initially bare Co(0001), after adsorbing 19.0 H per nm², reaction 1/2 H2(g) → H(surface), 0.63 nm² cell; r2SCAN+rVV10 (remark: this method missed its lab check); average reaction energy from zero to this coverage -0.52 eV; average reaction energy from 14.3 per nm² to this coverage -0.41 eV
single platinum adatom on platinum (111) with a quarter-monolayer iodine coverage; RPBE (remark: not checked against measurements; a lower route may have been missed; the adatom is metastable, as it's lower once it enters or rearranges the surface; it may sink or react before it hops; the added element's arrangement is assumed); hopping barrier along the easiest diffusion direction 0.614 eV
HCOO adsorbed on Ru(0001) precovered with 9.8 O per nm², 1.02 nm² cell; rev-vdW-DF2; smallest bond length between O of the adsorbate and Ru of the surface 2.09 Å; d_O–C of the adsorbed species 1.27 Å; d_C–H of the adsorbed species 1.10 Å
zinc-blende gallium(III) arsenide (F-43m), defect pair of a hydrogen interstitial defect and an arsenic monovacancy (H<sub>i</sub>–V<sub>As</sub>), spin state with total moment 1 μB for defect charge -1 and 0 μB for defect charge -2; DD-r2SCAN (remark: one charge is never the lowest (negative U); the same atoms are lower as another defect; one vibration describes it poorly; from an extrapolated curve; such values missed their lab check); S (q = -1, from the q = -2 geometry) 46
TaN (tantalum mononitride) (P-6m2), vacancy-assisted bismuth migration, N-site substitutional–vacancy pair, vacancy also on the N site; optB86b-vdW on r2SCAN geometries (remark: not checked against measurements; a structure wasn't relaxed in its final electronic state; activation energies built on it missed their lab check); E<sub>m</sub> in the (001) plane 4.26 eV; upper limit on the migration energy for diffusion in all three dimensions 5.79 eV; energy of the highest solute–vacancy exchange transition state above the lowest-energy solute–vacancy pair 3.56 eV
gaseous SnMe(NMe2), name: (dimethylamido)(methyl)tin; binary-encounter-Bethe (BEB) theory on G0W0 levels//ωB97X-D3(BJ) (remark: not checked against measurements); 10 eV total electron ionisation (EI) cross-section 0.807 Å²; 12 eV total electron ionisation (EI) cross-section 1.84 Å²; 15 eV total electron ionisation (EI) cross-section 3.75 Å²; 20 eV total electron ionisation (EI) cross-section 7.64 Å²; 30 eV total electron ionisation (EI) cross-section 12.8 Å²; 50 eV total electron ionisation (EI) cross-section 16.4 Å²
monoclinic ZrO2 (P21/c), La on Zr's site next to Nb on Zr's site, charge +1, spin 1/2, about C1 symmetry, nucleus: O with 1 O at 2.10 Å and 4 Zr at 2.21 to 2.51 Å, with the most spin; DD-PBE0 on HSE06 geometries (remark: a lower, rearranged state exists); ¹⁷O Fermi contact term -68.7 MHz; ¹⁷O anisotropic hfi parameter (A∥ − a)/2 -76.8 MHz; ¹⁷O nuclear quadrupole coupling e²Qq/h -7.34 MHz; Voronoi spin population of the atom 0.476 electrons
elementary step SiHCl<sub>3</sub>* → SiHCl<sub>2</sub>* + Cl* on TaSi<sub>2</sub>(10-12) (Si termination) with N(CH<sub>3</sub>)<sub>2</sub> pre-adsorbed at 3.9 per nm², surface cell area 1.53 nm²; optB88-vdW//rev-vdW-DF2 (remark: the same calculation in rev-vdW-DF2 missed its lab check on clean surfaces' barriers; the layer rearranges into a higher form than its reference, and a lower one may exist; the barrier may be too low, as DFT didn't follow the whole path); reverse E<sub>a</sub> relative to isolated adsorbed products 1.20 eV
VSi2 (P6222), C migration by the interstitial mechanism, in the fastest direction, within the (001) plane; RPBE + harmonic transition-state theory on rescaled r2SCAN geometries and vibrations (remark: not checked against measurements; reaching this path from the most stable site may cost more); log10 diffusivity (m²/s, T = 100 °C) -18.7; log10 diffusivity (m²/s, T = 400 °C) -13.3; log10 diffusivity (m²/s, T = 800 °C) -10.7; activation energy for diffusion from the Arrhenius slope at 400 °C 0.92 eV; log10 of the diffusion pre-exponential factor D<sub>0</sub> (m²/s) at 400 °C -6.4
amorphous Ga-Zn oxide (Ga:Zn = 2:1), Zn atom (bonded to 4 O; 3.72 Å from the defect) at interstitial H (charge -1; as a hydroxyl; nearest metals Ga at 2.4 Å, Ga at 2.4 Å, Ga at 2.6 Å, Ga at 2.9 Å and Ga at 3.0 Å); r²SCAN (remark: such values missed their lab check; a learned potential made the glass; metals trap two of the electrons; includes a lasting rearrangement of the glass); C_Q(⁶⁷Zn) 33.7 MHz; η<sub>Q</sub> 0.39
adsorbate-free ZrN(100), ordered monolayer of the carboxylic acid C7H6O2 (R-COOH → RCOO* + ½ H2, R = phenyl), coverage 4.77 molecules nm⁻², 2 per surface cell; rev-vdW-DF2 (remark: this kind of calculation missed its lab check; such tilts were far too large); avg. tail tilt vs. surface normal 0.0 °
a shorted capacitor of wurtzite AlN (0001) between Ti-ended TiN(111) electrodes, 8 cation planes thick, rock-salt TiN strained to fit the film, abrupt single-domain model, with 1/3 N removed for each outermost cation at its top interface, at the top electrode; PBEsol on r2SCAN+rVV10 geometries (remark: the same calculation in r2SCAN+rVV10 missed its lab check; sensitive to spin; includes any change in the interface's bonding); ferroelectric modulation of the electron barrier height (polarisation away from minus towards the electrode) -0.64 eV
vapor-phase ligand metathesis of WOF<sub>4</sub> with In(CH<sub>3</sub>)<sub>3</sub> giving WO(CH<sub>3</sub>)F<sub>3</sub> and In(CH<sub>3</sub>)<sub>2</sub>F; ωB97M-V//ωB97X-D3(BJ) (remark: not checked against measurements); ΔH<sub>rxn</sub> at 298 K 16.0 kJ/mol; free enthalpy of reaction Δ<sub>r</sub>G at 100 °C and 1 bar 14.2 kJ/mol; free enthalpy of reaction Δ<sub>r</sub>G at 200 °C and 1 bar 13.2 kJ/mol; free enthalpy of reaction Δ<sub>r</sub>G at 300 °C and 1 bar 12.1 kJ/mol; free enthalpy of reaction Δ<sub>r</sub>G at 400 °C and 1 bar 10.9 kJ/mol
gaseous SiF2ClBr, name: bromochlorodifluorosilane; binary-encounter-Bethe (BEB) theory on G0W0 levels//ωB97X-D3(BJ) (remark: not checked against measurements); electron collisional ionisation rate coefficient in a Maxwellian plasma with kT_e = 2 eV 1.3e-16 m³/s; electron collisional ionisation rate coefficient in a Maxwellian plasma with kT_e = 3 eV 1.4e-15 m³/s; electron collisional ionisation rate coefficient in a Maxwellian plasma with kT_e = 5 eV 1.1e-14 m³/s; electron collisional ionisation rate coefficient in a Maxwellian plasma with kT_e = 10 eV 6.8e-14 m³/s
bare Si0.5Ge0.5(100), with buckled dimers (p(2×2)), surface Ge atom (bonded to 2 Si and Ge, and to Ti of the adsorbate; 0.3 Å below the adsorbate-free surface's top heavy atom; one of 2 alike) beside reacted TiCl4 (split into Cl3Ti (on Ge and Si) and Cl (on Si)), coverage 0.82 per nm²; r2SCAN on r2SCAN+rVV10 geometries (remark: one random arrangement of the alloy; other products may be lower); net Bader charge of the germanium atom in the ground state -0.33 e; final-state Bader charge of Ge, including the core-hole charge -0.73 e; max–min spread in initial-state Ge 3d5/2 chemical shifts among like atoms 0.06 eV
alpha-aluminium oxide (R-3c), defect pair of a hydrogen interstitial defect and gallium substituting for aluminum (H<sub>i</sub>–Ga<sub>Al</sub>), total magnetization (μB): 1 for q = -2, 0 for q = -3, metastable minimum for q = -2; HISS + one-dimensional multiphonon theory with HSE06 coupling (remark: it has rearranged away from the named sites; the pair isn't bound at some charges; such values missed their lab check badly, and real capture can be far faster); σ<sub>n</sub>(T = 300 K) for direct multiphonon capture of an electron at a defect of charge -2 7e-18 cm²